First-principles data

Crystal; Space group; Case; experiment; Theory; Remark; Result
3C-GaP; -; boron atom occupying a gallium lattice site (B_{Ga}), 1 in 27; undoped GaP (zincblende, F-43m): band gap 2.25 eV (indirect); LDA; -; "computed largest gap near EF 1.339 eV; computed energy of the lowest unoccupied state relative to the highest occupied state 1.339 eV"
Sr2Cu6As5; I4/mmm; (101)-oriented surface, 4.1 Å film; -; r²SCAN+rVV10+SOC; doubtful: it includes the strain energy of another functional's geometry; surface energy σ 0.96 J/m2